First-principles data

SrTa2O3(PO4)2 [R-3m], holes | r2SCAN+SOC | Seebeck coefficient at 300 K (doping 1e+18 per cm³) 748 μV/K | Seebeck coefficient at 300 K (doping 1e+19 per cm³) 550 μV/K | Seebeck coefficient at 300 K (doping 1e+20 per cm³) 352 μV/K | Seebeck coefficient at 300 K (doping 1e+21 per cm³) 153 μV/K
KAuF4 [I4/mcm], electrons | r2SCAN+SOC | Seebeck coefficient at 300 K (doping 1e+18 per cm³) -735 μV/K | Seebeck coefficient at 300 K (doping 1e+19 per cm³) -537 μV/K | Seebeck coefficient at 300 K (doping 1e+20 per cm³) -340 μV/K | Seebeck coefficient at 300 K (doping 1e+21 per cm³) -154 μV/K
MgCd7Te8 [F-43m], holes | HSE06+SOC | Seebeck coefficient at 300 K (doping 1e+18 per cm³) 473 μV/K | Seebeck coefficient at 300 K (doping 1e+19 per cm³) 279 μV/K | Seebeck coefficient at 300 K (doping 1e+20 per cm³) 111 μV/K | Seebeck coefficient at 300 K (doping 1e+21 per cm³) 29 μV/K
Ba4SrAu2O8 [I4/mmm], electrons | HSE06+SOC | Seebeck coefficient at 300 K (doping 1e+18 per cm³) -471 μV/K | Seebeck coefficient at 300 K (doping 1e+19 per cm³) -276 μV/K | Seebeck coefficient at 300 K (doping 1e+20 per cm³) -110 μV/K | Seebeck coefficient at 300 K (doping 1e+21 per cm³) -34 μV/K
CsAlO2 (cesium aluminate) [Fd-3m], electrons | r2SCAN+SOC | Seebeck coefficient at 300 K (doping 1e+18 per cm³) -360 μV/K | Seebeck coefficient at 300 K (doping 1e+19 per cm³) -175 μV/K | Seebeck coefficient at 300 K (doping 1e+20 per cm³) -61 μV/K | Seebeck coefficient at 300 K (doping 1e+21 per cm³) -84 μV/K
chalcopyrite copper aluminum disulfide, electrons | HSE06+SOC | Seebeck coefficient at 300 K (doping 1e+18 per cm³) -426 μV/K | Seebeck coefficient at 300 K (doping 1e+19 per cm³) -236 μV/K | Seebeck coefficient at 300 K (doping 1e+20 per cm³) -105 μV/K | Seebeck coefficient at 300 K (doping 1e+21 per cm³) -34 μV/K
chalcopyrite silver gallium selenide [I-42d], electrons | HSE06+SOC | Seebeck coefficient at 300 K (doping 1e+18 per cm³) -228 μV/K | Seebeck coefficient at 300 K (doping 1e+19 per cm³) -80 μV/K | Seebeck coefficient at 300 K (doping 1e+20 per cm³) -22 μV/K
BaZnOSe [Cmcm], electrons | HSE06+SOC | Seebeck coefficient at 300 K (doping 1e+18 per cm³) -378 μV/K | Seebeck coefficient at 300 K (doping 1e+19 per cm³) -203 μV/K | Seebeck coefficient at 300 K (doping 1e+20 per cm³) -76 μV/K
YbMg2Sb2 [P-3m1], electrons | r2SCAN+SOC (remark: The undoped crystal's own electrons and holes change the coefficient by 10 μV/K or more up to 10²⁰ per cm³ at 300 K, up to 10²⁰ at 600 K and up to 10²¹ at 900 K, and the second set's often at heavier doping and lower temperature too. Those values hang on the overlap, and on giving electrons and holes the same relaxation time. r2SCAN can close a real gap. HSE06 gives these bands a gap of 0.65 eV) | Seebeck coefficient at 300 K (doping 1e+18 per cm³) -62 μV/K | Seebeck coefficient at 300 K (doping 1e+19 per cm³) -62 μV/K | Seebeck coefficient at 300 K (doping 1e+20 per cm³) -60 μV/K | Seebeck coefficient at 300 K (doping 1e+21 per cm³) -34 μV/K
Hf2Pd2AlBi [I-42d], electrons | r2SCAN+SOC (remark: The undoped crystal's own electrons and holes change the coefficient by 10 μV/K or more up to 10¹⁹ per cm³ at 600 K and up to 10²⁰ at 900 K, and the second set's often at heavier doping and lower temperature too. Those values hang on the gap, and on giving electrons and holes the same relaxation time. HSE06 gives these bands a gap of 0.56 eV) | Seebeck coefficient at 300 K (doping 1e+18 per cm³) -450 μV/K | Seebeck coefficient at 300 K (doping 1e+19 per cm³) -261 μV/K | Seebeck coefficient at 300 K (doping 1e+20 per cm³) -133 μV/K | Seebeck coefficient at 300 K (doping 1e+21 per cm³) -42 μV/K
CaHfO3 (calcium hafnate) [R-3], electrons | r2SCAN+SOC | Seebeck coefficient at 300 K (doping 1e+18 per cm³) -459 μV/K | Seebeck coefficient at 300 K (doping 1e+19 per cm³) -274 μV/K | Seebeck coefficient at 300 K (doping 1e+20 per cm³) -173 μV/K | Seebeck coefficient at 300 K (doping 1e+21 per cm³) -137 μV/K
Ti2Ru3As2 [R3m], electrons | r2SCAN+SOC (remark: The undoped crystal's own electrons and holes change the coefficient by 10 μV/K or more up to 10¹⁹ per cm³ at 600 K and up to 10²⁰ at 900 K, and the second set's often at heavier doping and lower temperature too. Those values, of which some even have their sign reversed, hang on the gap, and on giving electrons and holes the same relaxation time. r2SCAN usually makes a gap too narrow. HSE06 gives these bands a gap of 0.86 eV) | Seebeck coefficient at 300 K (doping 1e+18 per cm³) -611 μV/K | Seebeck coefficient at 300 K (doping 1e+19 per cm³) -414 μV/K | Seebeck coefficient at 300 K (doping 1e+20 per cm³) -230 μV/K | Seebeck coefficient at 300 K (doping 1e+21 per cm³) -90 μV/K
K2CaV2O7 [P-1], holes | r2SCAN+SOC (remark: The holes are so heavy that they may hop rather than move in bands, which the calculation assumes) | Seebeck coefficient at 300 K (doping 1e+18 per cm³) 718 μV/K | Seebeck coefficient at 300 K (doping 1e+19 per cm³) 520 μV/K | Seebeck coefficient at 300 K (doping 1e+20 per cm³) 321 μV/K | Seebeck coefficient at 300 K (doping 1e+21 per cm³) 123 μV/K
Pb2(BO3)Br [P321], holes | HSE06+SOC | Seebeck coefficient at 300 K (doping 1e+18 per cm³) 632 μV/K | Seebeck coefficient at 300 K (doping 1e+19 per cm³) 435 μV/K | Seebeck coefficient at 300 K (doping 1e+20 per cm³) 247 μV/K | Seebeck coefficient at 300 K (doping 1e+21 per cm³) 104 μV/K
CdC10N2H8I2 [Cmmm], electrons | r2SCAN+SOC | Seebeck coefficient at 300 K (doping 1e+18 per cm³) -658 μV/K | Seebeck coefficient at 300 K (doping 1e+19 per cm³) -460 μV/K | Seebeck coefficient at 300 K (doping 1e+20 per cm³) -265 μV/K | Seebeck coefficient at 300 K (doping 1e+21 per cm³) -85 μV/K
CdIn2GeAs4 [I-42m], electrons | HSE06+SOC | Seebeck coefficient at 300 K (doping 1e+18 per cm³) -106 μV/K | Seebeck coefficient at 300 K (doping 1e+19 per cm³) -34 μV/K
RbNbO3 [P-1], electrons | HSE06+SOC (remark: The electrons are so heavy that they may hop rather than move in bands, which the calculation assumes) | Seebeck coefficient at 300 K (doping 1e+18 per cm³) -676 μV/K | Seebeck coefficient at 300 K (doping 1e+19 per cm³) -477 μV/K | Seebeck coefficient at 300 K (doping 1e+20 per cm³) -282 μV/K | Seebeck coefficient at 300 K (doping 1e+21 per cm³) -99 μV/K
GaSiO3 [P-31m], electrons | HSE06+SOC | Seebeck coefficient at 300 K (doping 1e+18 per cm³) -379 μV/K | Seebeck coefficient at 300 K (doping 1e+19 per cm³) -191 μV/K | Seebeck coefficient at 300 K (doping 1e+20 per cm³) -59 μV/K | Seebeck coefficient at 300 K (doping 1e+21 per cm³) -54 μV/K
PtP2O6F2 [P-3], electrons | HSE06+SOC (remark: The electrons are so heavy that they may hop rather than move in bands, which the calculation assumes) | Seebeck coefficient at 300 K (doping 1e+18 per cm³) -833 μV/K | Seebeck coefficient at 300 K (doping 1e+19 per cm³) -635 μV/K | Seebeck coefficient at 300 K (doping 1e+20 per cm³) -436 μV/K | Seebeck coefficient at 300 K (doping 1e+21 per cm³) -238 μV/K
Ba2YCu5S6 [C2/m], electrons | HSE06+SOC | Seebeck coefficient at 300 K (doping 1e+18 per cm³) -509 μV/K | Seebeck coefficient at 300 K (doping 1e+19 per cm³) -311 μV/K | Seebeck coefficient at 300 K (doping 1e+20 per cm³) -118 μV/K | Seebeck coefficient at 300 K (doping 1e+21 per cm³) -32 μV/K
Y2Se3 (yttrium(III) selenide) [C2/m], electrons | r2SCAN+SOC | Seebeck coefficient at 300 K (doping 1e+18 per cm³) -480 μV/K | Seebeck coefficient at 300 K (doping 1e+19 per cm³) -290 μV/K | Seebeck coefficient at 300 K (doping 1e+20 per cm³) -129 μV/K | Seebeck coefficient at 300 K (doping 1e+21 per cm³) -26 μV/K
Li2(BF4)F [I41/amd], electrons | HSE06+SOC | Seebeck coefficient at 300 K (doping 1e+18 per cm³) -449 μV/K | Seebeck coefficient at 300 K (doping 1e+19 per cm³) -256 μV/K | Seebeck coefficient at 300 K (doping 1e+20 per cm³) -93 μV/K | Seebeck coefficient at 300 K (doping 1e+21 per cm³) -22 μV/K
Cd2ZnSe2S [Cmc21], holes | HSE06+SOC | Seebeck coefficient at 300 K (doping 1e+18 per cm³) 465 μV/K | Seebeck coefficient at 300 K (doping 1e+19 per cm³) 277 μV/K | Seebeck coefficient at 300 K (doping 1e+20 per cm³) 136 μV/K | Seebeck coefficient at 300 K (doping 1e+21 per cm³) 44 μV/K
stannite-type copper magnesium tin sulfide, electrons | r2SCAN+SOC (remark: The undoped crystal's own electrons and holes change the coefficient by 10 μV/K or more up to 10¹⁸ per cm³ at 900 K, and the second set's often at heavier doping and lower temperature too. Those values hang on the gap, and on giving electrons and holes the same relaxation time. r2SCAN usually makes a gap too narrow. HSE06 gives these bands a gap of 1.47 eV) | Seebeck coefficient at 300 K (doping 1e+18 per cm³) -274 μV/K | Seebeck coefficient at 300 K (doping 1e+19 per cm³) -110 μV/K | Seebeck coefficient at 300 K (doping 1e+20 per cm³) -34 μV/K
Zn2Ge2AsP3 [C2], holes | HSE06+SOC | Seebeck coefficient at 300 K (doping 1e+18 per cm³) 445 μV/K | Seebeck coefficient at 300 K (doping 1e+19 per cm³) 264 μV/K | Seebeck coefficient at 300 K (doping 1e+20 per cm³) 120 μV/K | Seebeck coefficient at 300 K (doping 1e+21 per cm³) 41 μV/K
HgGeSe [Pmn21], electrons | r2SCAN+SOC (remark: The undoped crystal's own electrons and holes change the coefficient by 10 μV/K or more up to 10¹⁹ per cm³ at 600 K and up to 10¹⁹ at 900 K, and the second set's often at heavier doping and lower temperature too. Those values hang on the gap, and on giving electrons and holes the same relaxation time. r2SCAN usually makes a gap too narrow. HSE06 gives these bands a gap of 0.45 eV) | Seebeck coefficient at 300 K (doping 1e+18 per cm³) -423 μV/K | Seebeck coefficient at 300 K (doping 1e+19 per cm³) -229 μV/K | Seebeck coefficient at 300 K (doping 1e+20 per cm³) -71 μV/K | Seebeck coefficient at 300 K (doping 1e+21 per cm³) -30 μV/K
Cu6SnWS8 [F-43m], holes | HSE06+SOC | Seebeck coefficient at 300 K (doping 1e+18 per cm³) 626 μV/K | Seebeck coefficient at 300 K (doping 1e+19 per cm³) 428 μV/K | Seebeck coefficient at 300 K (doping 1e+20 per cm³) 234 μV/K | Seebeck coefficient at 300 K (doping 1e+21 per cm³) 77 μV/K
Hg2CdSeS2 [Cmc21], holes | r2SCAN+SOC (remark: The undoped crystal's own electrons and holes change the coefficient by 10 μV/K or more up to 10¹⁹ per cm³ at 600 K and up to 10²⁰ at 900 K, and the second set's often at heavier doping and lower temperature too. Those values, of which some even have their sign reversed, hang on the gap, and on giving electrons and holes the same relaxation time. r2SCAN usually makes a gap too narrow. HSE06 gives these bands a gap of 0.79 eV) | Seebeck coefficient at 300 K (doping 1e+18 per cm³) 533 μV/K | Seebeck coefficient at 300 K (doping 1e+19 per cm³) 344 μV/K | Seebeck coefficient at 300 K (doping 1e+20 per cm³) 173 μV/K | Seebeck coefficient at 300 K (doping 1e+21 per cm³) 58 μV/K
PrCuPb [P63/mmc], holes | r2SCAN+SOC (remark: The undoped crystal's own electrons and holes change the coefficient by 10 μV/K or more up to 10²¹ per cm³ at 300 K, up to 10²¹ at 600 K and up to 10²¹ at 900 K, and the second set's often at heavier doping and lower temperature too. Those values, of which some even have their sign reversed, hang on the overlap, and on giving electrons and holes the same relaxation time. r2SCAN can close a real gap. In the DFT code and without spin-orbit coupling, HSE06 gives these bands no gap) | Seebeck coefficient at 300 K (doping 1e+18 per cm³) -7 μV/K | Seebeck coefficient at 300 K (doping 1e+19 per cm³) -7 μV/K | Seebeck coefficient at 300 K (doping 1e+20 per cm³) -7 μV/K | Seebeck coefficient at 300 K (doping 1e+21 per cm³) -5 μV/K
Na2Al(OH)4Cl [P4/nmm], holes | HSE06+SOC | Seebeck coefficient at 300 K (doping 1e+18 per cm³) 696 μV/K | Seebeck coefficient at 300 K (doping 1e+19 per cm³) 498 μV/K | Seebeck coefficient at 300 K (doping 1e+20 per cm³) 301 μV/K | Seebeck coefficient at 300 K (doping 1e+21 per cm³) 119 μV/K
BaSrBiSbO6 [R3], electrons | r2SCAN+SOC | Seebeck coefficient at 300 K (doping 1e+18 per cm³) -495 μV/K | Seebeck coefficient at 300 K (doping 1e+19 per cm³) -299 μV/K | Seebeck coefficient at 300 K (doping 1e+20 per cm³) -126 μV/K | Seebeck coefficient at 300 K (doping 1e+21 per cm³) -49 μV/K
BiCuW2O8 [P-1], holes | r2SCAN+SOC (remark: The undoped crystal's own electrons and holes change the coefficient by 10 μV/K or more up to 10¹⁸ per cm³ at 600 K and up to 10¹⁹ at 900 K, and the second set's often at heavier doping and lower temperature too. Those values, of which some even have their sign reversed, hang on the gap, and on giving electrons and holes the same relaxation time. r2SCAN usually makes a gap too narrow. HSE06 gives these bands a gap of 1.81 eV; The holes are so heavy that they may hop rather than move in bands, which the calculation assumes) | Seebeck coefficient at 300 K (doping 1e+18 per cm³) 722 μV/K | Seebeck coefficient at 300 K (doping 1e+19 per cm³) 524 μV/K | Seebeck coefficient at 300 K (doping 1e+20 per cm³) 326 μV/K | Seebeck coefficient at 300 K (doping 1e+21 per cm³) 131 μV/K